{"compound": "Cd1 Li2 Sb2 Sr1", "space_group": "Pmc2₁, no. 26", "method": "DFT (PBEsol)", "shear sound speed (polycrystalline) [km s⁻¹]": 1.641, "Debye temperature derived from elastic moduli [K]": 186.1}
{"compound": "Cu2 In1 O4 Sc1", "space_group": "P3̄m1, no. 164", "system": "at the lattice parameters of Cu₂InAlO₄", "method": "DFT (r2SCAN)", "min. optical phonon freq. at Γ (imag. as negative) [cm⁻¹]": 27.14}